zinc oxide (ZnO), Zn vacancy defect paired with an Ag substitutional on Zn, charge +1, spin 1, about C1 symmetry, nucleus: O with 3 Zn at 1.96 to 2.00 Å and 1 Ag at 2.25 Å, 6.22 Å from the atom with the most spin | r2SCAN on HSE06 geometries (remark: the ground state is unsure; in a test radical the isotropic part was over 25% off the all-electron value) | isotropic ¹⁷O hyperfine coupling a 1.55 MHz | axial ¹⁷O hyperfine coupling b (A∥ = a + 2b) 1.18 MHz
NiSi2 (Fm-3m), F migration by the interstitial mechanism, at the highest saddle for diffusion in three dimensions, F next to 2 Si and 1 Ni | r²SCAN | vibrational energy ħω of F in the fixed host (lower of two modes across the path) 40 meV | vibrational energy ħω of F in the fixed host (higher of two modes across the path) 48 meV
zinc selenide (ZnSe) (No. 216), substitutional N on the Se site at the Zn-core 30° Shockley partial, Burgers vector 1/6⟨112⟩, line along ⟨110⟩, glide plane (111), core structure: glide set, unreconstructed, one defect per 16.0 Å of line | r²SCAN | distance from N to its nearest atom (in the bulk, charge -1) 1.96 Å | Löwdin charge of N (in the bulk, charge -1) -1.61 e
clean (110) surface of GaAs, C atom (bonded to 3 H and N; one of 6 alike) of intact adsorbed SiH(NMe2)3, surface concentration Γ = 0.74 nm⁻² | HSE06 ΔSCF on r2SCAN+rVV10 geometries (remark: not checked against measurements) | core-level C 1s binding-energy shift (relative to C bonded to 3 H and N in gaseous SiH(NMe2)3) 0.04 eV